Calculated properties

formula; symmetry; system; method; remark; result; lab value
GaAl₂BAs₄; Pm, monoclinic; neutral Ga vacancy, 32-atom cell, from the pure elements; rSCAN; doubtful: it includes the strain energy of another functional's geometry; defect formation energy 3.33 eV; -
HfZrGe₂O₈; I4̄m2, tetragonal; Sb-on-Ge substitution (site 1 of 2), 1 in 6; LDA; doubtful: it includes the strain energy of another functional's geometry; substitution energy 3.38 eV; -
Ge₂InSbSe₅; P3m1, trigonal; -; rev-vdW-DF2; -; "lattice constant a 3.989 Å; lattice constant c 16.28 Å"; -
MnFe; Pm3̄m, cubic; neutral Fe-on-Mn antisite, 32-atom cell; LDA; -; "density of states within about 0.4 eV of the Fermi level 1.404 states/eV per atom; spin polarisation near the Fermi level 43.93 %; net spin moment of the cell 46.99 μB; largest spin moment on one atom 1.988 μB"; -
AuInSn; Amm2, orthorhombic; -; PBEsol; -; energy of formation -0.21 eV/atom; -
LaScBiAlO₆; R3, rhombohedral; -; B3LYP; -; computed band gap 3.97 eV; -
BaSi; Cmcm; (100) surface, 10.1 Å film; PBE+D3; doubtful: it includes the strain energy of another functional's geometry; surface energy 0.87 J/m2; -
Na₃Ba₃Bi₂P; P6̄, hexagonal; -; PBEsol; -; bulk modulus 29 GPa; -
AlBAsSb; R3m, rhombohedral; neutral H in an interstitial position, 28-atom cell; PBE; -; computed gap between filled and empty levels 0.058 eV; -
Ge₂S₃Se; -; two-dimensional crystal; r²SCAN; doubtful; ionization energy 6.17 eV; -
tantalum diarsenide; C2/m, monoclinic; (0 0 1) surface plane, 13.5 Å film; MACE-MPA-0+D3(BJ) (machine-learned potential); -; surface energy 2.34 J/m2; -
Ga₄P₂SbAs; I4̄, tetragonal; neutral As vacancy, 40-atom cell; r²SCAN; -; "mean outward shift of the defect site's first shell of neighbours -0.183 Å; largest shift of a host atom 0.713 Å"; -
As2Se3; P21/c; sheet, 2 layers; PBE+D4; -; electron affinity 3.98 eV; -
fluorite-type platinum dialuminide; Fm3̄m, cubic; (1 1 1) surface plane, 6.8 Å film; PBEsol; doubtful; density of states within about 0.2 eV of the Fermi level 0.407 states/eV per atom; -
indium; -; (110)-oriented film, about 13 Å thick, with Ta for the outermost In; PBEsol; -; "mean distance to the nearest neighbour 2.904 Å; height between the outermost atoms 9.454 Å; distance from a replaced site to the nearest atom of the rest of the film 2.832 Å"; -
Na₂BrF; P4/mmm, tetragonal; -; HSE06@PBE; -; "computed widest gap near the Fermi level 5.852 eV; computed gap between filled and empty levels 5.852 eV"; -
germanium; Ia3̄, cubic; (1 1 0) surface plane, 7.3 Å film, hydrogen-capped; LDA; -; ionization energy 4.58 eV; -
strontium lanthanum gallate; I4mm, tetragonal; Pb-on-Ga substitution, 1 in 5; PBEsol; -; substitution energy 4.92 eV; -
In₃Ga₃Al₂N₈; Cm, monoclinic; -; PBE; -; mean electron mass 0.12 m_e; -
titanium mononitride; -; neutral Ti vacancy, 32-atom cell, N-rich; LAK; doubtful: it includes the strain energy of another functional's geometry; defect formation energy -1.07 eV; -
MgZnO2; P4/mmm; neutral O vacancy (next to 4 Mg and 2 Zn), 32-atom cell, from the pure elements; PBEsol; -; defect formation energy 5.59 eV; -
La₃Sc; -; (0001)-oriented film, about 8 Å thick, with Lu for the outermost La; AM05; -; work function 3.45 eV; -
hcp titanium; -; (0001) surface plane, 6.9 Å film; r²SCAN; -; surface energy 2.26 J/m2; Ti (P63/mmc): mean surface energy = 1.7 J/m²
TaVSi₄; F222, orthorhombic; -; PBE; -; density of states within about 0.4 eV of the Fermi level 0.402 states/eV per atom; -
infinite-layer CaCuO₂; -; In-on-Cu substitution, 1 in 8; PET-OMAD-S (machine-learned potential); -; substitution energy -0.34 eV; -
silicon; -; (1 1 1) surface plane, 12.6 Å film, hydrogen-capped; PBE; -; ionization energy 4.79 eV; -
CdHg₅Zn₂S₄Se₄; Amm2, orthorhombic; -; r²SCAN; -; mean distance from Hg to its 4 nearest neighbours 2.618 Å; -
NaLiCl₂; P4/mmm, tetragonal; (1 1 0) surface plane, 13.4 Å film; PBE; -; electron affinity 1.32 eV; -
zincblende SiGe; F4̄3m, cubic; -; PBEsol; -; highest zone-centre vibration of the computed cell 409.4 cm⁻¹; -
wurtzite ZnS; P63mc; (10-10) surface, 13.1 Å film; HSE06@PBE; -; computed smallest direct gap 3.426 eV; bulk ZnS (2H, P63mc): band gap = 3.91 eV (2 K, gap at Gamma)
BAlN₂; Pmn2₁, orthorhombic; (0 1 0) surface plane, 15.1 Å film; PBEsol; -; electron affinity 4.60 eV; -
NaCuHgI₄; P222, orthorhombic; -; PBEsol; -; computed band gap 0.85 eV; -